First-principles data

C on Si's site with added H near the interface of SiO2 on 4H-SiC(11-20), 6.8 Å into the 4H-SiC from interface 1; HISS (remark: one site in one model; the same calculation in HSE06 missed its lab check); E(+1/0) − E_V in terms of the 4H-SiC valence band edge: 1.66 eV; E(0/-1) − E_V in terms of the 4H-SiC valence band edge: 3.05 eV